Calculated properties

DFT-PBEsol predicts that Co [Fm-3m] (remark: doubtful) has an electronic DOS in a window of about ±0.2 eV centered on the Fermi energy of 2.088 states/eV per atom and a mean Fermi velocity ⟨v_F⟩ of 3.232 10⁵ m/s.